Compound & Symmetry & System & Method & Remark & Heat of formation [eV per atom] \\
\hline
rhombohedral In$_4$BSb$_2$As$_3$ & R3m, rhombohedral & - & PET-OMAD-S (machine-learned potential) & - & 0.17 \\
tetragonal GaKSiS$_4$ & I$\bar{4}$, tetragonal & I-4 order with 33% unlike pairs & r2SCAN & - & -0.96 \\
CoAlY & Pnma & - & PET-OMat-S (machine-learned potential) & - & -0.46 \\
tetragonal Sn$_2$Sc$_2$Mg & P4/mbm, tetragonal & - & LDA & doubtful: it includes the strain energy of another functional's geometry & -0.56 \\
tetragonal AlFeRe & I4mm, tetragonal & - & SevenNet-l3i5 (machine-learned potential) & doubtful: it relaxed to a cell whose proportions differ from the given one's by over 8% & -0.32 \\
monoclinic Ba$_6$SSe$_3$Te$_2$ & C2/m, monoclinic & - & PBEsol & - & -1.94 \\
cubic La$_6$C$_2$BiSb & Fm$\bar{3}$m, cubic & - & mBEEF & - & -0.65 \\
monoclinic Pb$_2$SeTe & Cm, monoclinic & - & r²SCAN+rVV10 & - & -0.52 \\
orthorhombic Co$_2$Cr$_2$NbTa & Imm2, orthorhombic & - & r2SCAN & - & 0.04 \\
Ag2ZnSnSe3Te & Cm & - & PBEsol & - & -0.26 \\
Hf3Ti2Se7Te3 & P3m1 & - & HSE06 & doubtful: it includes the strain energy of another functional's geometry & -1.26 \\
trigonal Cu$_5$Ag$_4$Co & P3m1, trigonal & - & PET-OMat-S (machine-learned potential) & - & 0.16 \\
Ca2MgHgBi4 & I-4m2 & - & PBEsol & - & -0.51 \\
orthorhombic AuAgPd$_2$W$_2$ & Imma, orthorhombic & - & LDA & doubtful: it includes the strain energy of another functional's geometry & -0.03 \\
monoclinic Ir$_2$W & C2/m, monoclinic & - & SCAN+rVV10 & doubtful: it includes the strain energy of another functional's geometry & -0.26 \\
hexagonal AlInMo$_4$C$_2$ & P$\bar{6}$m2, hexagonal & - & PET-OMat-S (machine-learned potential) & - & -0.12 \\